Calculated properties

[PBE+U] intermetallic Mg3Tm (No. 221): net moment = 0.26 μB/atom
[DFT (PBEsol)] MnSb (P63/mmc): net moment = 1.44 μB/atom; vs measured: saturation moment per atom = 1.76 μB (extrapolated to 0 K)